First-principles data

compound, symmetry, method, remark, result
α-GeSe, -, DFT-r2SCAN, -, one-dimensional √⟨u²⟩ for Ge at 0 K 4.9 pm; one-dimensional √⟨u²⟩ for Ge at 300 K 12.8 pm; one-dimensional √⟨u²⟩ for Se at 0 K 4.6 pm; one-dimensional √⟨u²⟩ for Se at 300 K 11.9 pm
InSe3, P1, DFT-r2SCAN, -, one-dimensional √⟨u²⟩ for Se at 0 K 5.0 pm; one-dimensional √⟨u²⟩ for Se at 300 K 15.4 pm; one-dimensional √⟨u²⟩ for In at 0 K 4.6 pm; one-dimensional √⟨u²⟩ for In at 300 K 15.6 pm
double perovskite YBa2SbO6, -, DFT-r2SCAN, -, one-dimensional √⟨u²⟩ for O at 0 K 6.3 pm; one-dimensional √⟨u²⟩ for O at 300 K 10.3 pm; one-dimensional √⟨u²⟩ for Y at 0 K 3.2 pm; one-dimensional √⟨u²⟩ for Y at 300 K 5.7 pm; one-dimensional √⟨u²⟩ for Sb at 0 K 2.7 pm; one-dimensional √⟨u²⟩ for Sb at 300 K 4.9 pm
enargite-type Cu3PS4, -, DFT-r2SCAN, -, one-dimensional √⟨u²⟩ for P at 0 K 4.5 pm; one-dimensional √⟨u²⟩ for P at 300 K 7.6 pm; one-dimensional √⟨u²⟩ for S at 0 K 4.9 pm; one-dimensional √⟨u²⟩ for S at 300 K 8.6 pm; one-dimensional √⟨u²⟩ for Cu at 0 K 5.2 pm; one-dimensional √⟨u²⟩ for Cu at 300 K 11.5 pm
In4Cu3AgTe8, No. 1, DFT-r2SCAN, -, one-dimensional √⟨u²⟩ for Te at 0 K 4.1 pm; one-dimensional √⟨u²⟩ for Te at 300 K 11.5 pm
cubic CaF2, -, DFT-r2SCAN, -, one-dimensional √⟨u²⟩ for F at 0 K 6.0 pm; one-dimensional √⟨u²⟩ for F at 300 K 9.0 pm; one-dimensional √⟨u²⟩ for Ca at 0 K 4.6 pm; one-dimensional √⟨u²⟩ for Ca at 300 K 7.8 pm
Al7InN8, No. 8, DFT-r2SCAN, -, one-dimensional √⟨u²⟩ for N at 0 K 4.8 pm; one-dimensional √⟨u²⟩ for N at 300 K 5.9 pm; one-dimensional √⟨u²⟩ for Al at 0 K 4.2 pm; one-dimensional √⟨u²⟩ for Al at 300 K 5.6 pm; one-dimensional √⟨u²⟩ for In at 0 K 3.2 pm; one-dimensional √⟨u²⟩ for In at 300 K 5.8 pm
AlRb6Sb3, No. 11, DFT-r2SCAN, "The slope is steeper than 3 meV/K, far beyond any that we have tested, so it's doubtful; By 300 K the gap moves by over half of itself, which is too much for a theory of second order", one-dimensional √⟨u²⟩ for Al at 0 K 5.8 pm; one-dimensional √⟨u²⟩ for Al at 300 K 13.5 pm; one-dimensional √⟨u²⟩ for Rb at 0 K 5.9 pm; one-dimensional √⟨u²⟩ for Rb at 300 K 18.3 pm; one-dimensional √⟨u²⟩ for Sb at 0 K 4.8 pm; one-dimensional √⟨u²⟩ for Sb at 300 K 15.2 pm
Be2MgSe3, No. 9, DFT-r2SCAN, -, one-dimensional √⟨u²⟩ for Be at 0 K 7.0 pm; one-dimensional √⟨u²⟩ for Be at 300 K 10.0 pm; one-dimensional √⟨u²⟩ for Mg at 0 K 5.8 pm; one-dimensional √⟨u²⟩ for Mg at 300 K 10.4 pm; one-dimensional √⟨u²⟩ for Se at 0 K 4.1 pm; one-dimensional √⟨u²⟩ for Se at 300 K 8.7 pm
Pt4SeS3, No. 115, DFT-r2SCAN, -, one-dimensional √⟨u²⟩ for S at 0 K 4.2 pm; one-dimensional √⟨u²⟩ for S at 300 K 7.4 pm; one-dimensional √⟨u²⟩ for Se at 0 K 3.4 pm; one-dimensional √⟨u²⟩ for Se at 300 K 7.3 pm; one-dimensional √⟨u²⟩ for Pt at 0 K 3.0 pm; one-dimensional √⟨u²⟩ for Pt at 300 K 7.6 pm
AlLiP2S6, No. 15, DFT-r2SCAN, -, one-dimensional √⟨u²⟩ for Li at 0 K 10.4 pm; one-dimensional √⟨u²⟩ for Li at 300 K 16.9 pm; one-dimensional √⟨u²⟩ for Al at 0 K 5.5 pm; one-dimensional √⟨u²⟩ for Al at 300 K 10.7 pm; one-dimensional √⟨u²⟩ for P at 0 K 4.7 pm; one-dimensional √⟨u²⟩ for P at 300 K 9.8 pm
TiSn3O8, Immm, DFT-r2SCAN, -, one-dimensional √⟨u²⟩ for O at 0 K 5.3 pm; one-dimensional √⟨u²⟩ for O at 300 K 7.2 pm; one-dimensional √⟨u²⟩ for Ti at 0 K 3.8 pm; one-dimensional √⟨u²⟩ for Ti at 300 K 6.2 pm; one-dimensional √⟨u²⟩ for Sn at 0 K 2.9 pm; one-dimensional √⟨u²⟩ for Sn at 300 K 5.4 pm
MgCsAs, No. 129, DFT-r2SCAN, -, one-dimensional √⟨u²⟩ for Mg at 0 K 5.9 pm; one-dimensional √⟨u²⟩ for Mg at 300 K 10.7 pm; one-dimensional √⟨u²⟩ for As at 0 K 4.4 pm; one-dimensional √⟨u²⟩ for As at 300 K 10.1 pm; one-dimensional √⟨u²⟩ for Cs at 0 K 4.7 pm; one-dimensional √⟨u²⟩ for Cs at 300 K 13.4 pm
wurtzstannite HgCu2GeS4, -, DFT-r2SCAN, -, one-dimensional √⟨u²⟩ for S at 0 K 5.0 pm; one-dimensional √⟨u²⟩ for S at 300 K 9.8 pm; one-dimensional √⟨u²⟩ for Cu at 0 K 5.4 pm; one-dimensional √⟨u²⟩ for Cu at 300 K 12.7 pm; one-dimensional √⟨u²⟩ for Ge at 0 K 4.1 pm; one-dimensional √⟨u²⟩ for Ge at 300 K 8.9 pm
TaSrF7, No. 11, DFT-r2SCAN, -, one-dimensional √⟨u²⟩ for F at 0 K 6.5 pm; one-dimensional √⟨u²⟩ for F at 300 K 12.6 pm; one-dimensional √⟨u²⟩ for Sr at 0 K 4.2 pm; one-dimensional √⟨u²⟩ for Sr at 300 K 9.3 pm; one-dimensional √⟨u²⟩ for Ta at 0 K 3.0 pm; one-dimensional √⟨u²⟩ for Ta at 300 K 7.9 pm
anhydrite (CaSO4), Cmcm, DFT-r2SCAN, -, one-dimensional √⟨u²⟩ for O at 0 K 6.2 pm; one-dimensional √⟨u²⟩ for O at 300 K 10.7 pm; one-dimensional √⟨u²⟩ for S at 0 K 4.2 pm; one-dimensional √⟨u²⟩ for S at 300 K 7.8 pm; one-dimensional √⟨u²⟩ for Ca at 0 K 4.9 pm; one-dimensional √⟨u²⟩ for Ca at 300 K 8.7 pm
antifluorite Mg2Ge, No. 225, DFT-r2SCAN, -, one-dimensional √⟨u²⟩ for Mg at 0 K 6.0 pm; one-dimensional √⟨u²⟩ for Mg at 300 K 10.0 pm; one-dimensional √⟨u²⟩ for Ge at 0 K 4.2 pm; one-dimensional √⟨u²⟩ for Ge at 300 K 8.3 pm
ZnMgTeSe, No. 160, DFT-r2SCAN, -, one-dimensional √⟨u²⟩ for Mg at 0 K 6.1 pm; one-dimensional √⟨u²⟩ for Mg at 300 K 12.7 pm; one-dimensional √⟨u²⟩ for Zn at 0 K 5.0 pm; one-dimensional √⟨u²⟩ for Zn at 300 K 12.8 pm; one-dimensional √⟨u²⟩ for Se at 0 K 4.6 pm; one-dimensional √⟨u²⟩ for Se at 300 K 11.6 pm
Cd4TeSe3, P-43m, DFT-r2SCAN, -, one-dimensional √⟨u²⟩ for Se at 0 K 4.6 pm; one-dimensional √⟨u²⟩ for Se at 300 K 12.7 pm; one-dimensional √⟨u²⟩ for Cd at 0 K 4.8 pm; one-dimensional √⟨u²⟩ for Cd at 300 K 14.7 pm; one-dimensional √⟨u²⟩ for Te at 0 K 4.2 pm; one-dimensional √⟨u²⟩ for Te at 300 K 12.8 pm
Ag2CdSiS4, I-42m, DFT-r2SCAN, -, one-dimensional √⟨u²⟩ for Cd at 0 K 4.8 pm; one-dimensional √⟨u²⟩ for Cd at 300 K 14.1 pm
6H-ZnS, -, DFT-r2SCAN, -, one-dimensional √⟨u²⟩ for S at 0 K 4.9 pm; one-dimensional √⟨u²⟩ for S at 300 K 9.1 pm; one-dimensional √⟨u²⟩ for Zn at 0 K 4.7 pm; one-dimensional √⟨u²⟩ for Zn at 300 K 10.4 pm
Zn8TeSe7, No. 216, DFT-r2SCAN, -, one-dimensional √⟨u²⟩ for Zn at 0 K 4.9 pm; one-dimensional √⟨u²⟩ for Zn at 300 K 11.2 pm; one-dimensional √⟨u²⟩ for Se at 0 K 4.2 pm; one-dimensional √⟨u²⟩ for Se at 300 K 9.5 pm; one-dimensional √⟨u²⟩ for Te at 0 K 3.8 pm; one-dimensional √⟨u²⟩ for Te at 300 K 9.6 pm
Ba3SbP, No. 14, DFT-r2SCAN, -, one-dimensional √⟨u²⟩ for P at 0 K 6.0 pm; one-dimensional √⟨u²⟩ for P at 300 K 12.5 pm; one-dimensional √⟨u²⟩ for Sb at 0 K 4.3 pm; one-dimensional √⟨u²⟩ for Sb at 300 K 12.0 pm; one-dimensional √⟨u²⟩ for Ba at 0 K 4.4 pm; one-dimensional √⟨u²⟩ for Ba at 300 K 12.7 pm
Cu2AlBSe4, I-4, DFT-r2SCAN, -, one-dimensional √⟨u²⟩ for Se at 0 K 4.0 pm; one-dimensional √⟨u²⟩ for Se at 300 K 8.3 pm
BeP2, C2/c, DFT-r2SCAN, -, one-dimensional √⟨u²⟩ for Be at 0 K 6.4 pm; one-dimensional √⟨u²⟩ for Be at 300 K 8.2 pm; one-dimensional √⟨u²⟩ for P at 0 K 4.6 pm; one-dimensional √⟨u²⟩ for P at 300 K 7.0 pm
AlCdAsSe, No. 160, DFT-r2SCAN, -, one-dimensional √⟨u²⟩ for Cd at 0 K 4.6 pm; one-dimensional √⟨u²⟩ for Cd at 300 K 13.5 pm
SnZn2SiAs4, No. 82, DFT-r2SCAN, -, one-dimensional √⟨u²⟩ for Sn at 0 K 3.8 pm; one-dimensional √⟨u²⟩ for Sn at 300 K 9.1 pm
Zn2MgN2, No. 164, DFT-r2SCAN, -, one-dimensional √⟨u²⟩ for N at 0 K 5.7 pm; one-dimensional √⟨u²⟩ for N at 300 K 8.3 pm; one-dimensional √⟨u²⟩ for Mg at 0 K 5.8 pm; one-dimensional √⟨u²⟩ for Mg at 300 K 10.0 pm; one-dimensional √⟨u²⟩ for Zn at 0 K 4.4 pm; one-dimensional √⟨u²⟩ for Zn at 300 K 9.1 pm
wurtzite-stannite HgCu2SiSe4, -, DFT-r2SCAN, -, one-dimensional √⟨u²⟩ for Si at 0 K 4.9 pm; one-dimensional √⟨u²⟩ for Si at 300 K 9.4 pm; one-dimensional √⟨u²⟩ for Cu at 0 K 5.4 pm; one-dimensional √⟨u²⟩ for Cu at 300 K 13.6 pm; one-dimensional √⟨u²⟩ for Se at 0 K 4.3 pm; one-dimensional √⟨u²⟩ for Se at 300 K 10.5 pm
CdZn3Se4, Amm2, DFT-r2SCAN, -, one-dimensional √⟨u²⟩ for Zn at 0 K 4.9 pm; one-dimensional √⟨u²⟩ for Zn at 300 K 11.7 pm; one-dimensional √⟨u²⟩ for Se at 0 K 4.3 pm; one-dimensional √⟨u²⟩ for Se at 300 K 10.3 pm; one-dimensional √⟨u²⟩ for Cd at 0 K 4.6 pm; one-dimensional √⟨u²⟩ for Cd at 300 K 12.9 pm
La3AgSnSe7, P63, DFT-r2SCAN, -, one-dimensional √⟨u²⟩ for Se at 0 K 4.4 pm; one-dimensional √⟨u²⟩ for Se at 300 K 9.8 pm; one-dimensional √⟨u²⟩ for Ag at 0 K 4.7 pm; one-dimensional √⟨u²⟩ for Ag at 300 K 13.2 pm; one-dimensional √⟨u²⟩ for Sn at 0 K 3.9 pm; one-dimensional √⟨u²⟩ for Sn at 300 K 9.9 pm
SnGe3O8, No. 71, DFT-r2SCAN, -, one-dimensional √⟨u²⟩ for O at 0 K 5.0 pm; one-dimensional √⟨u²⟩ for O at 300 K 6.5 pm; one-dimensional √⟨u²⟩ for Ge at 0 K 3.2 pm; one-dimensional √⟨u²⟩ for Ge at 300 K 5.2 pm; one-dimensional √⟨u²⟩ for Sn at 0 K 2.8 pm; one-dimensional √⟨u²⟩ for Sn at 300 K 5.0 pm